* PtV2S6 (C2/m, #12), sheet, 2 layers: HSE06+D3(BJ) (remark: doubtful) work function 5.63 eV
* Hf2ZnC, (10-10) film, about 8 Å thick (on the ordered crystal's own axes), with Pb for the outermost Zn: vdW-DF3-opt1 work function 4.12 eV
* (110) Ta5RhPt4 surface (P4/mmm, #123), 7.9 Å film: DFT (r2SCAN) work function 4.62 eV
* Au3Sb2, (0001) film, about 8 Å thick: WC (remark: doubtful: the pseudopotential, basis or grid may have caused an error) work function 3.89 eV
* (101) Ti4Pt5Zn surface (P4/mmm, #123), 11.1 Å film: DFT-PBEsol work function 4.29 eV
* (001) PtSn2 surface (P2_1/c, #14), 12.0 Å film: hybrid DFT (HSE06) work function 4.36 eV
* Fe4Ni5 (I4/mmm), (100) surface, 15.0 Å film: HISS work function 3.82 eV
* Au2Ag8In (C2/m), (110) surface, 7.9 Å film: hybrid DFT (HSE06) work function 4.10 eV
* (110) ZrAu2 surface (I4/mmm, #139), 10.0 Å film: DFT-PBEsol work function 4.46 eV
* (100) NiIn2 surface (Fddd, #70), 7.9 Å film: hybrid DFT (HSE06) work function 4.01 eV
* (100) W2Mo8Cr surface (C2/m, #12), 15.3 Å film: hybrid DFT (HSE06) work function 4.23 eV
* YZnGa3, (100) film, about 8 Å thick, with In for the outermost Ga: DFT-PBEsol work function 4.09 eV